DFT results

* methyl-terminated amorphous SiO2 with residual OH (2.8 Si-CH3 and 1.4 OH per nm²), a model of SiOCH, reaction O-H* + AlMe3 → O-AlMe2* + CH4 (AlMe3 = trimethylaluminium), 1.45 nm² surface unit cell: r2SCAN+rVV10 (remark: this method missed its lab check on barriers; one patch of a glass that a learned potential made; the slab may have a lower form) Ea from the adsorbed state 0.40 eV, apparent barrier (transition state vs. separated reactants) -0.62 eV
* amorphous Si3N4 with 4.3 NH2 and 4.3 NH per nm², reaction Mo(CO)6 → Mo(CO)5* + CO, 1.16 nm² cell: r2SCAN+rVV10 (remark: this method missed its lab check on barriers; its edge-sharing tetrahedra may be unusually reactive; one patch of a glass that a learned potential made; the slab has a lower form) Ea from the adsorbed state 1.09 eV, apparent barrier (transition state vs. separated reactants) 0.54 eV
* Si(100)-(2×1), with one Cl on each dimer atom, etch step (*Si)2(*SiCl)SiCl + HCl(g) → (*Si)2SiCl2 + *SiHCl (HCl breaking the Si-Si dimer bond), 1.18 nm² cell: RPBE//r2SCAN+rVV10 (remark: r2SCAN+rVV10 missed its lab check on barriers; a lower path may exist) intrinsic activation energy (relative to the adsorbed reactant) 2.27 eV, energy of the transition state relative to the isolated reactants 2.32 eV, Ea,rev 1.48 eV, overall barrier height, max(Ej − Ei) for state j after state i 2.32 eV
* H-covered Si(110) surface, apart from the reacting sites, reaction SiH3CH3(g) → SiH2CH3* + H* (dissociative adsorption) at two bonded surface atoms (bare Ge and bare Ge), surface cell area 1.25 nm²: HSE06-D3(BJ)//r2SCAN+rVV10 with a ωB97M-V cluster correction (remark: r2SCAN+rVV10 missed its lab check on barriers) activation barrier from the adsorbed state 0.83 eV, apparent activation energy (TS relative to the separated reactants) 0.33 eV, reverse reaction barrier 2.20 eV, overall kinetic barrier (largest cumulative energy climb between any state and a later one) 0.83 eV
* clean (110) surface of tungsten, reaction MoCl5 → MoCl4* + Cl* at a full inhibitor layer of butylphosphonic acid (bound by BuPO3H2 → PC4H10O3* + ½ H2; 5.4 per nm²), 1.48 nm² surface unit cell: optB88-vdW//r2SCAN+rVV10 (remark: not checked against measurements; an unconfirmed saddle; the adsorbed precursor is ionized, so this holds only at about one per cell) Ea from the adsorbed state 1.14 eV